{"formula": "amorphous InGaZnO4 of low density (5.24 g/cm³)", "case": "O atom (of a hydroxyl; neighbours Zn at 1.91 Å (which has 4 O), Zn at 2.03 Å (4 O); H at 1.005 Å; 1.0 Å from the defect) at interstitial H (charge -1; as a hydroxyl; nearest metals Zn at 2.4 Å, Zn at 2.4 Å, Ga at 2.6 Å, In at 2.9 Å and In at 3.5 Å)", "xc": "HSE06 ΔSCF on r2SCAN geometries", "remark": "a learned potential made the glass; it may ionize in a larger cell; metals trap two of the electrons, and in HSE06 such forms are almost never as stable as charge +1; without the cell's charged background, about 0.2 eV higher per unit of positive charge", "ΔEB(O 1s) with respect to the pristine-film O average [eV]": 0.20}